formula, functional, remark, result
cubic Co₂MnGa(100)/perovskite CaSnO₃(010) interface, r²SCAN+rVV10 with HSE06 band edges, this method failed a lab check: a barrier's change between two metals on one substrate, n-type Schottky barrier 0.93 eV; p-type Schottky barrier 3.28 eV
Mg₂La/β-Ga₂O₃(100) interface, r²SCAN with HSE06 band edges, this method failed its lab check, n-type Schottky barrier 0.20 eV; p-type Schottky barrier 3.99 eV
interface of InP with In₀.₇₅Al₀.₂₅P (substrate: InP(110)), HSE06+SOC, -, ΔEc (In₀.₇₅Al₀.₂₅P relative to InP) 0.226 eV; ΔEv (InP relative to In₀.₇₅Al₀.₂₅P) 0.058 eV; calculated Eg(InP) 1.384 eV; calculated Eg(In₀.₇₅Al₀.₂₅P) 1.668 eV
CaSi/BP(001) interface, r²SCAN, -, areal energy density of the interface 0.13 J/m²
interface of GaAs with Al₀.₈₁₂₅Ga₀.₁₈₇₅As₀.₆₂₅P₀.₃₇₅ (substrate: GaAs(001)), HSE06+SOC, -, ΔEc (Al₀.₈₁₂₅Ga₀.₁₈₇₅As₀.₆₂₅P₀.₃₇₅ relative to GaAs) 0.016 eV; ΔEv (GaAs relative to Al₀.₈₁₂₅Ga₀.₁₈₇₅As₀.₆₂₅P₀.₃₇₅) 0.601 eV; calculated Eg(GaAs) 1.304 eV; calculated Eg(Al₀.₈₁₂₅Ga₀.₁₈₇₅As₀.₆₂₅P₀.₃₇₅) 1.922 eV
Cmcm ScGe2(010) on Pm-3m RuAl(100), r²SCAN+rVV10, -, work of separation (WoS) 5.09 J/m²; shortest interatomic distance across the interface 2.36 Å; ΔΦ (ScGe₂ relative to RuAl) 0.55 eV
interface of In₀.₀₆₂₅Al₀.₉₃₇₅N with Al₀.₅Ga₀.₅N (substrate: AlN(0001)), HSE06+SOC, -, ΔEc (Al₀.₅Ga₀.₅N relative to In₀.₀₆₂₅Al₀.₉₃₇₅N) -0.345 eV; calculated Eg(In₀.₀₆₂₅Al₀.₉₃₇₅N) 4.974 eV; calculated Eg(Al₀.₅Ga₀.₅N) 4.367 eV
Au(111) on TiSi2(010) (C54 structure), r²SCAN+rVV10, -, interfacial cleavage energy 2.64 J/m²; work of adhesion Wad (at most 2γ_metal) 2.45 J/m²; equilibrium contact angle 0 °; interfacial spacing d 1.62 Å